DFT results

compound; system; method; Al-C bond distance [Å]; Al(adsorbate)-O(surface) bond distance [Å]; vertical distance above the highest heavy atom of the adsorbate-free surface [Å]
α-cristobalite SiO2(101) with 4.9 single silanols per nm²; Al atom (bonded to 3 C, and to O of the surface) of intact adsorbed Al(tBu)3, coverage 0.61 per nm²; r2SCAN+rVV10; 2.02; 2.03; 2.0